Simulation summary

r2SCAN gives Ta substituting for Nb in TiNbN2 in I41/amd (10% Ta) a relative variation of the volume per atom of 0.103 %.
SevenNet-0 (machine-learned potential) gives a (001)-oriented CaBi₂ surface in Cmcm (slab thickness = 4.5 Å) a surface energy σ of 0.29 J/m^2.